DFT results

formula  space group  case  theory  density of states N(E) averaged over approximately EF ± 0.4 eV [states/eV per atom]
Mo5Si3  C2/c  Hf substituting for Mo (15-fold site), 1 in 20  rev-vdW-DF2  0.596